Simulation summary

According to r2SCAN, LuBiO₃ (#161) has a density of 9.41 g/cm³, an energy above competing phases of 42 meV/atom and a cohesive energy of 5.56 eV/atom.
According to r2SCAN, Cu₂ZnSnSe₂S₂ (#42) has a density of 5.18 g/cm³, an energy above competing phases of 22 meV/atom and a cohesive energy of 3.44 eV/atom.